First-principles data

formula	space group	system	functional	remark	energy relative to its best terrace site [eV]
Ru	P63/mmc	adsorbed atomic S on the (0001) surface, unreconstructed, with the B step (close-packed, with a triangular microfacet), on the vicinal (01-19) surface with terraces 10.5 Å wide on average, between A and B steps in turn, one S per 8.1 Å of step, with S in the terrace's middle, in an fcc hollow, bonded to 3 Ru of the terrace	RPBE on rescaled PBEsol geometries	not checked against measurements	0.11
Al	Fm-3m	adsorbed atomic H on the (111) surface, unreconstructed, with the B step (close-packed, with a triangular microfacet), on the vicinal (332) surface with terraces 13.1 Å wide, one H per 8.5 Å of step, with H at the step, bonded to 1 Al of the step's edge	RPBE on rescaled PBEsol geometries	not checked against measurements	-0.30
RuAl	#221	adsorbed atomic Cl on the (110) surface, bulk-terminated stepped (5 4 -1) surface, step edge along [1-11], terrace width 10.9 Å, one Cl per 10.3 Å of step length, step site coordinated to 1 Ru at the foot of the step, 1 Ru on the terrace and 1 Ru at the step edge	RPBE on rescaled PBEsol geometries	not checked against measurements	0.03
Rh	#225	adsorbed atomic Cl on the (111) surface, unreconstructed vicinal (332), close-packed B-type steps (triangular microfacet), terrace width 12.3 Å, one Cl per 8.0 Å of step length, Cl in an fcc site at the step, bound to 2 step-edge and 1 terrace Rh	DFT-PBEsol	not checked against measurements	-0.19